First-principles data

Q: What does DD-PBE0 on HSE06 geometries give for Nb on Zr's site next to Si on Zr's site in monoclinic ZrO2 (space group P21/c) (charge -1, spin 1, about C1 symmetry, nucleus: Nb with 7 O at 2.15 to 2.30 Å, part of the defect and with the most spin) (remark: transition-metal guests' couplings missed their lab check; much of the isotropic part may be the PAW potential's error; the PAW potential put a test molecule's isotropic part far off; the orbital term is left out, and may be large)?
A: The A_iso(⁹³Nb) is -253 MHz.

Task: estimate the r2SCAN on HSE06 geometries result for a substitutional Nb impurity at the Hf site paired with a substitutional C impurity at the O site in monoclinic hafnium dioxide (space group P2_1/c, No. 14) (charge -2, spin 1/2, on the O site with 4 Hf at a mean 2.20 Å, about C1 symmetry, nucleus: Nb with 1 C at 1.99 Å and 6 O at 2.10 to 2.36 Å, part of the defect and with the most spin) (remark: transition-metal guests' couplings missed their lab check; much of the isotropic part may be the PAW potential's error; the PAW potential put a test molecule's isotropic part far off; the orbital term is left out, and may be large; in a test radical the isotropic part was over 25% off the all-electron value).
Answer: A_iso(⁹³Nb) -331 MHz

Task: estimate the HSE06 result for a substitutional Nb impurity at the Ga site in zinc-blende gallium monophosphide (space group F-43m, No. 216) (charge +1, spin 1/2, about D2d symmetry, nucleus: Nb with 4 P at 2.42 Å, part of the defect and with the most spin) (remark: transition-metal guests' couplings missed their lab check; much of the isotropic part may be the PAW potential's error; the PAW potential put a test molecule's isotropic part far off; the orbital term is left out, and may be large).
Answer: A_iso(⁹³Nb) -83.7 MHz